formula; symmetry; system; functional; remark; N(E) within ~0.4 eV of E_F [states/eV per atom]
Be2GaTi3; P-3m1; -; DFT-PBEsol; -; 0.676
HfWCN; P3m1, No. 156; S dopant on a N site, doped with 25% sulfur; DFT-r2SCAN; -; 0.339
Sn2Si3C4Ge; P3m1, No. 156; neutral Si-site vacancy (next to 4 C), 40-atom supercell; DFT-PBE; -; 0.141
NbWTe4 (niobium tungsten telluride); -; atomically thin sheet; DFT-PBEsol; doubtful; 0.568